Simulation summary

DFT (r2SCAN) gives InAlP2:Se (space group P-4m2) with Se substituting 3.12% of P, [Se_P] = 6.8×10²⁰ cm⁻³ (ordered alloy, periodic array of neutral dopants, at the undoped r2SCAN lattice, site symmetry mm2) (remark: not checked against measurements) a mean NN distance d_NN of Se of 2.627 Å, a length of the shortest bond to selenium of 2.529 Å, a d_max(Se–NN) of 2.725 Å, a displacement of the Se atom from its ideal lattice site of 0.01 Å and a mean nearest-neighbour distance at the substitution site in the pristine host of 2.463 Å.
r2SCAN+rVV10 predicts that 2H-MoTe2 (space group P63/mmc) doped with 1.6×10²¹ cm⁻³ selenium occupying 6.25% of the tellurium sites (bulk, neutral dopants in a periodic supercell, pristine r2SCAN+rVV10 lattice constants, 3m site symmetry) (remark: not checked against measurements) has a mean NN distance d_NN of Se of 2.554 Å, a displacement of the Se atom from its ideal lattice site of 0.19 Å and a mean nearest-neighbour distance at the substitution site in the pristine host of 2.722 Å.
DFT (r2SCAN) predicts that selenium-doped GaAlAs2 (P-4m2) containing 6.8×10²⁰ cm⁻³ of substitutional Se_As (3.12% of that sublattice) (ordered alloy, periodic array of neutral dopants, at the undoped r2SCAN lattice, site symmetry mm2) (remark: not checked against measurements) has a mean NN distance d_NN of Se of 2.558 Å, a length of the shortest bond to selenium of 2.509 Å, a d_max(Se–NN) of 2.608 Å, a displacement of the Se atom from its ideal lattice site of 0.00 Å and a mean nearest-neighbour distance at the substitution site in the pristine host of 2.457 Å.